An H atom (neighbours Zn at 1.76 Å (which has 4 O); nearest O at 2.39 and 2.56 Å) with the most spin in its sphere at interstitial H (charge 0; as H on metal; nearest metals Zn at 1.8 Å, Ga at 3.1 Å, Zn at 3.2 Å, In at 3.2 Å and In at 3.3 Å) in low-density a-InGaZnO4 (ρ = 5.24 g/cm³) was studied in HSE06 on r²SCAN geometries (remark: a learned potential made the glass; this form is never the stable one in HSE06), where its ¹H Fermi contact hyperfine coupling equals 1113 MHz, its ¹H A-tensor principal value (smallest by absolute value) equals 1109 MHz, its middle eigenvalue of the ¹H hyperfine matrix (ordered by magnitude) equals 1114 MHz and its strongest principal hyperfine coupling to the hydrogen-1 nucleus equals 1115 MHz.

An H atom (neighbours Ga at 1.55 Å (which has 3 O); nearest O at 2.71 and 2.76 Å) at an O vacancy holding one H (charge 0; as H on metal; the missing O was bonded to 3 Ga; nearest metals Ga at 1.9 Å, Ga at 1.9 Å, Ga at 2.0 Å, Ga at 3.6 Å and Zn at 3.7 Å) in a-GaZnO (Ga:Zn = 5:1) was studied in r²SCAN (remark: not checked against measurements; a learned potential made the glass; this form is never the stable one in HSE06), where its ¹H Fermi contact hyperfine coupling equals 103 MHz, its ¹H A-tensor principal value (smallest by absolute value) equals 98.0 MHz, its middle eigenvalue of the ¹H hyperfine matrix (ordered by magnitude) equals 100 MHz and its strongest principal hyperfine coupling to the hydrogen-1 nucleus equals 113 MHz.

Within HSE06 on r²SCAN geometries, an H atom (neighbours Ga at 1.59 Å (which has 3 O), Ga at 2.02 Å (4 O); nearest O at 2.73 and 2.74 Å) at an O vacancy holding two H (charge +1; as one H on metal and a hydroxyl; the missing O was bonded to 3 Ga; nearest metals Ga at 1.9 Å, Ga at 1.9 Å, Ga at 2.5 Å, Ga at 3.3 Å and Ga at 3.5 Å) in amorphous Ga2O3 (remark: not checked against measurements; a learned potential made the glass; this form is never the stable one in HSE06) is found to have a ¹H Fermi contact hyperfine coupling of 2.1 MHz, a ¹H A-tensor principal value (smallest by absolute value) of -2.1 MHz, a middle eigenvalue of the ¹H hyperfine matrix (ordered by magnitude) of -2.4 MHz and a strongest principal hyperfine coupling to the hydrogen-1 nucleus of 10.7 MHz.

Within LAK on r²SCAN geometries, an H atom (neighbours Zn at 1.77 Å (which has 4 O), Ga at 1.95 Å (4 O); nearest O at 2.10 and 2.25 Å) with the most spin in its sphere at an O vacancy holding two H (charge +1; as two H on metals; the missing O was bonded to 2 Ga and 2 Zn; nearest metals Ga at 2.2 Å, Zn at 2.4 Å, Ga at 2.4 Å, Zn at 2.6 Å and Ga at 3.6 Å) in amorphous Ga-Zn oxide (Ga:Zn = 2:1) (remark: a learned potential made the glass; this form is never the stable one in HSE06) is found to have a ¹H Fermi contact hyperfine coupling of 858 MHz, a ¹H A-tensor principal value (smallest by absolute value) of 854 MHz, a middle eigenvalue of the ¹H hyperfine matrix (ordered by magnitude) of 858 MHz and a strongest principal hyperfine coupling to the hydrogen-1 nucleus of 861 MHz.

An H atom (neighbours Zn at 1.70 Å (which has 3 O), In at 2.04 Å (4 O); nearest O at 2.66 and 2.71 Å) at an O vacancy holding one H (charge 0; as H on metal; the missing O was bonded to 1 In, 1 Ga and 1 Zn; nearest metals Ga at 1.7 Å, In at 1.8 Å, Zn at 2.1 Å, Ga at 3.5 Å and Zn at 3.6 Å) in In-Ga-Zn oxide (amorphous, 1:4:1 metal atomic ratio) was studied in LAK on r²SCAN geometries (remark: not checked against measurements; a learned potential made the glass; it may ionize in a larger cell; this form is never the stable one in HSE06), where its ¹H Fermi contact hyperfine coupling equals 280 MHz, its ¹H A-tensor principal value (smallest by absolute value) equals 275 MHz, its middle eigenvalue of the ¹H hyperfine matrix (ordered by magnitude) equals 277 MHz and its strongest principal hyperfine coupling to the hydrogen-1 nucleus equals 288 MHz.

An H atom (neighbours Ga at 1.66 Å (which has 3 O), Zn at 1.70 Å (3 O); nearest O at 2.67 and 2.81 Å) at an O vacancy holding one H (charge 0; as H on metal; the missing O was bonded to 1 Ga and 2 Zn; nearest metals Ga at 1.8 Å, Zn at 2.1 Å, Zn at 2.7 Å, Zn at 2.8 Å and Zn at 3.7 Å) in In-Ga-Zn oxide (amorphous, 1:1:2 metal atomic ratio) was studied in r²SCAN (remark: not checked against measurements; a learned potential made the glass; it may ionize in a larger cell; this form is never the stable one in HSE06), where its ¹H Fermi contact hyperfine coupling equals 16.5 MHz, its ¹H A-tensor principal value (smallest by absolute value) equals 15.0 MHz, its middle eigenvalue of the ¹H hyperfine matrix (ordered by magnitude) equals 15.3 MHz and its strongest principal hyperfine coupling to the hydrogen-1 nucleus equals 19.4 MHz.

An H atom (neighbours Ga at 1.70 Å (which has 3 O), Zn at 1.70 Å (3 O); nearest O at 2.61 and 2.76 Å) at an O vacancy holding one H (charge 0; as H on metal; the missing O was bonded to 2 Ga and 2 Zn; nearest metals Zn at 1.9 Å, Ga at 2.1 Å, Ga at 2.1 Å, Zn at 2.3 Å and Zn at 3.2 Å) in a-GaZnO (Ga:Zn = 1:1) was studied in r²SCAN (remark: not checked against measurements; a learned potential made the glass; this form is never the stable one in HSE06), where its ¹H Fermi contact hyperfine coupling equals 28.2 MHz, its ¹H A-tensor principal value (smallest by absolute value) equals 25.7 MHz, its middle eigenvalue of the ¹H hyperfine matrix (ordered by magnitude) equals 26.0 MHz and its strongest principal hyperfine coupling to the hydrogen-1 nucleus equals 33.0 MHz.

Within r²SCAN, an H atom (neighbours In at 1.78 Å (which has 4 O), Zn at 1.89 Å (3 O); nearest O at 2.44 and 2.50 Å) at an O vacancy holding one H (charge 0; as H on metal; the missing O was bonded to 2 In, 1 Ga and 1 Zn; nearest metals In at 1.9 Å, Zn at 2.0 Å, Ga at 2.6 Å, In at 2.6 Å and Zn at 3.0 Å) in amorphous In-Ga-Zn oxide (In:Ga:Zn = 1:3:6) (remark: not checked against measurements; a learned potential made the glass; this form is never the stable one in HSE06) is found to have a ¹H Fermi contact hyperfine coupling of 17.4 MHz, a ¹H A-tensor principal value (smallest by absolute value) of 16.3 MHz, a middle eigenvalue of the ¹H hyperfine matrix (ordered by magnitude) of 16.8 MHz and a strongest principal hyperfine coupling to the hydrogen-1 nucleus of 19.1 MHz.